Simulation summary

According to PBEsol, Na2CdBr4 [Cmmm] has an energy of formation of -1.39 eV per atom.

At the PBEsol level, V2WMo2 [R-3m] (remark: without LO-TO splitting) shows a top optical phonon of 281 cm⁻¹.

According to WC, TlCoCl3 [P63/mmc] (spins up-down-up-down) has a largest spin moment on one atom of 2.297 μB and an energy relative to the parallel start of 117.8 meV per Co atom.

According to PBEsol, LiCd3Ta2Pd18 [I4mm] has a density of states within about 0.4 eV of the Fermi level of 0.732 states/eV per atom.

According to TPSS, GaAl3P3Bi [R3m] has an energy of formation of -0.32 eV per atom.

According to PBEsol, MgGa2GeO6 [R3] (on the lattice of MgGa2SnO6) has a hole mass (harmonic mean over directions) of 1.964 m_e and a median energy of the optical transitions of 8.849 eV.

According to r2SCAN, Ti4IrRh3As4 [P-43m] has a bulk modulus of 174 GPa.

At the PBEsol level, TaIr2Al5 [I4/mmm] shows a volume of 14.8 Å³ per atom.

At the HSE06 level, Sc8Mn3SnN2 [Amm2] (fixed Sc8SnGe3N2 cell) shows a net moment of 0.62 μB per atom.

At the r2SCAN level, PdAuAg2Sn6 [P2] (uniaxially strained by -0.8% along [100]) shows a longest distance from Sn to its first shell of neighbours of 3.455 Å and a mean transverse strain of 0.317 %.

According to PBEsol, NbMo7 [P4/mmm] (at 10 GPa) has a volume of 15.0 Å³ per atom.

According to SevenNet-0 (machine-learned potential), ZnInAsSe [R3m] (+4.5% (0001) biaxial strain) has a volume of 28.3 Å³ per atom.

According to PBEsol, GeSb2S4 [I-4m2] has an energy of formation of -0.20 eV per atom.

At the PET-OMat-S (machine-learned potential) level, Zr4GaSiC2 [P-6m2] (-1.2% biaxial strain in the (10-10) plane) shows a volume of 16.4 Å³ per atom.

According to PBEsol, NiFe [P42/mmc] (initial space group P42/mmc) has a theoretical band gap of 0.00 eV.

According to optB86b-vdW, V2ZrTaW4Si4 [Amm2] has a density of states within about 0.4 eV of the Fermi level of 0.791 states/eV per atom.